Crystal  Space group  Case  Functional  Remark  Surface energy γ [J/m2]
Ba₃Sr  Fm3̄m  (110)-oriented surface, 6.8 Å film  PBEsol  -  0.4
W₃Ag₂  Fmmm  (010)-oriented surface, 6.7 Å film  AM05  doubtful: it includes the strain energy of another functional's geometry  2.4
Ca2Si  Fm-3m  (111) surface, 16.6 Å film  r2SCAN+D3(BJ)  doubtful: it includes the strain energy of another functional's geometry  0.6
GaAl₅P₂As₄  Cm  (010)-oriented surface, 12.0 Å film  PBE  -  0.8
cadmoselite (cadmium selenide)  -  (101̄0)-oriented surface, 15.2 Å film  LDA  doubtful: it includes the strain energy of another functional's geometry  0.4
FeSi-type ruthenium monosilicide  -  (001)-oriented surface, 16.6 Å film  PET-MAD-S 1.6 (machine-learned potential)  -  2.3
VW2Si6  C2/m  (010) surface, 4.5 Å film  PBEsol  -  2.4
Sc₄AlInN₆  C2/m  (010)-oriented surface, 9.4 Å film  LDA  doubtful: it includes the strain energy of another functional's geometry  2.8